non-crystalline Sb2Te7Se by r2SCAN+rVV10 (remark: a learned potential made the glass) -> density ρ 5.786 g/cm^3, Young's modulus of elasticity 20.3 GPa, average number of nearest neighbors per atom 2.48, bond length averaged over all bonds 2.844 Å, per-atom formation energy 0.0359 eV/atom
amorphous Hf95Zr5 oxynitride with 31% N by r2SCAN+rVV10 (remark: a learned potential made the glass) -> density ρ 9.593 g/cm^3, Young's modulus of elasticity 154 GPa, average cation coordination number 6.07, bond length averaged over all bonds 2.133 Å, per-atom formation energy -3.05 eV/atom
non-crystalline Zr25.2Hf9.3O58.3N7.2 by r2SCAN+rVV10 (remark: a learned potential made the glass) -> density ρ 6.622 g/cm^3, Young's modulus of elasticity 147 GPa, average cation coordination number 6.36, bond length averaged over all bonds 2.133 Å, per-atom formation energy -3.43 eV/atom
non-crystalline Hf20.1Y15.8O64 by r2SCAN+rVV10 (remark: a learned potential made the glass) -> density ρ 7.691 g/cm^3, Young's modulus of elasticity 130 GPa, average cation coordination number 6.45, bond length averaged over all bonds 2.195 Å, per-atom formation energy -3.80 eV/atom
non-crystalline tin-germanium-tellurium-selenium (11 at.% Sn, 24 at.% Ge, 27 at.% Te and 38 at.% Se) by r2SCAN+rVV10 (remark: a learned potential made the glass) -> density ρ 5.052 g/cm^3, Young's modulus of elasticity 21.2 GPa, average number of nearest neighbors per atom 2.71, bond length averaged over all bonds 2.596 Å, per-atom formation energy -0.139 eV/atom
non-crystalline Si17.1Y10.9Mg7.8Ta3.1O50.7N10.4 by a learned potential -> density ρ 4.056 g/cm^3, number density of atoms 77.32 atoms/nm³, average cation coordination number 5.056
amorphous iron-cobalt-yttrium (55 at.% Fe, 25 at.% Co and 20 at.% Y) by DFT-r2SCAN (remark: a learned potential made the glass) -> density ρ 6.792 g/cm^3, average number of nearest neighbors per atom 12.1, bond length averaged over all bonds 2.767 Å, per-atom formation energy 0.0569 eV/atom
non-crystalline Al26La8.4B5.6O60 by r2SCAN+rVV10 (remark: a learned potential made the glass) -> density ρ 3.888 g/cm^3, Young's modulus of elasticity 96.3 GPa, average cation coordination number 4.83, bond length averaged over all bonds 1.993 Å, per-atom formation energy -3.26 eV/atom